{"compound": "CeZnIn(10-10) surface", "space_group": "P6_3/mmc, hexagonal", "system": "ZnIn-terminated, with 2 Ce beneath", "method": "r²SCAN", "tensile surface stress τ averaged over in-plane directions [N/m]": 1.7}